With PET-OMAD-S+D3(BJ) (machine-learned potential), we obtain for InGa4PAs4 (space group R3m) (+1.5% biaxial strain in the (0001) plane) a lowest optical-branch frequency at the BZ center (negative for an imaginary mode) of 33.55 cm-1.
With DFT-PBEsol, we obtain for trigonal AuSbAs (space group P3m1) a lowest optical-branch frequency at the BZ center (negative for an imaginary mode) of 73.47 cm-1.